## OsHgAc$_2$O$_8$ (C2/m)
r2SCAN results
average Bader volume per Hg atom: 24.5 Å^3
average Bader volume per Ac atom: 21.8 Å^3
average Bader volume per Os atom: 8.8 Å^3
average Bader volume per O atom: 14.4 Å^3

## As2 Cr2 Eu1 (I4/mmm)
r2SCAN results
europium electric field gradient (V$_{zz}$): -2.87 ×10²¹ V/m²
EFG asymmetry parameter η at the Eu site: 0.20
Eu quadrupolar coupling constant C$_Q$ (absolute value): 62.8 MHz
highest-frequency Eu NQR line: 18.7 MHz
chromium electric field gradient (V$_{zz}$): 2.16 ×10²¹ V/m²
EFG asymmetry parameter η at the Cr site: 0.26

## ordered ZrSe$_{1.5}$S$_{0.5}$ (Pmn2$_1$)
r²SCAN+rVV10 results
electron effective mass parallel to the layers: 0.54 m_e
DOS effective mass m$_d$* of the conduction band: 2.5 m_e
conduction band effective density of states N$_c$ at 300 K: 1e+20 cm^-3
energy separation between the two lowest conduction bands: 0.00 eV
hole effective mass: 0.49 m_e
m$_h$* (∥ layers): 0.44 m_e

## ScSb$_2$ (Pnma)
r2SCAN results
number of 3d electrons per scandium atom in filled states: 1.9
E$_F$-referenced center of mass of the occupied Sc 3d partial DOS: -1.78 eV
number of 5s electrons per antimony atom in filled states: 1.7
E$_F$-referenced center of mass of the occupied Sb 5s partial DOS: -9.22 eV
number of 5p electrons per antimony atom in filled states: 3.5
E$_F$-referenced center of mass of the occupied Sb 5p partial DOS: -2.80 eV

## V$_2$Cu$_3$PbO$_8$Cl$_2$ (Ibam)
r²SCAN+U results
chlorine electric field gradient (V$_{zz}$): 2.55 ×10²¹ V/m²
EFG asymmetry parameter η at the Cl site: 0.75
Cl quadrupolar coupling constant C$_Q$ (absolute value): 5.03 MHz
highest-frequency Cl NQR line: 2.74 MHz

## Pt$_2$PTe$_2$ (P6$_3$/mmc)
r²SCAN+rVV10 results
average Bader volume per P atom: 16.4 Å^3
average Bader volume per Pt atom: 19.1 Å^3
average Bader volume per Te atom: 26.0 Å^3

## Sn$_3$ZnPt$_4$Y$_2$ (P$\bar{4}$m2)
r2SCAN results
enthalpy of formation: -0.83 eV atom⁻¹

## SnLiCsS$_2$ (C2/m)
r²SCAN+rVV10 results
m$_h$* (3° from c*): 0.80 m_e
hole effective mass at 3° from the a axis: 2.1 m_e
b-axis hole mass m$_h$,b: 6.6 m_e